{"formula": "a free-standing (011) film of 8 cation layers cut from polar orthorhombic (Pca21) HfO2", "case": "polar axis c, 1×2 cell, with 1 × (F⁻ added on the positive face and O replaced by F on the negative face) per 74 Å² cell", "xc": "LDA on r²SCAN+rVV10 geometries", "remark": "not checked against measurements; includes the effect of the field from its faces' net charge; rough, as the bare film leaves this phase", "reaction energy ΔEr of the bare film with HF, releasing H₂O, per pair of charges placed on the faces (negative if exothermic) [eV]": -1.054}